Computed values

Task: estimate the HSE06-D3(BJ) result for the band of the bend of NH bonded to Al and Hf (mixed with the Hf-N stretch of NH bonded to Al and Hf; the higher in wavenumber of 2 such; one mode per cell) at the reacting site after the step N-H* + HfCl4 → N-HfCl3* + HCl on (10-10) face of AlN whose topmost Al atoms each carry one NH2 and whose topmost N atoms each carry one H (lateral cell size 0.9 nm²) (remark: the product may have lower forms).
Answer: harmonic vibrational frequency 996 1/cm